First-principles data

[rev-vdW-DF2] N2 adsorbed on Mo(321): d(N_ads–Mo_surf), shortest = 2.11 Å, internal N-N bond length of the adsorbate = 1.39 Å